DFT results

KAlO2 (Fd-3m) was studied in r2SCAN, where its net magnetic moment μ equals 0.00 μB/atom.